DFT results

[HSE06+D3(BJ)] 1T-TiS2 (P-3m1), +2.4% shear strain between [1-100] and [11-20]: strain energy = 2.306 meV per atom, σ_shear = 1.713 GPa
[r2SCAN+rVV10] Pb2GeO4 (P1, no. 1): volumetric mass density = 8.118 g/cm^3, mean nearest-neighbour (NN) spacing = 1.985 angstrom, length of lattice vector a = 4.927 angstrom, lattice parameter b = 5.608 angstrom, c-axis lattice parameter = 8.215 angstrom, d_avg (Ge site to first-shell neighbours) = 1.898 angstrom
[r2SCAN+D3(BJ)] baddeleyite-type NbNO, ε_biax = +1.5% in the (010) plane: εs = 29.4
[HSE] Zn5S3Te2 (C2), +3% uniaxial strain along [010], other dimensions held: calculated Eg (direct) = 2.300 eV, strain energy = 5.529 meV per atom, axial stress under uniaxial loading (tensile positive) = 2.511 GPa